Simulation summary

- CrMoNi$_{8}$ intermetallic (P4/m, no. 83): WC electronic DOS in a window of about ±0.4 eV centered on the Fermi energy 1.224 states/eV per atom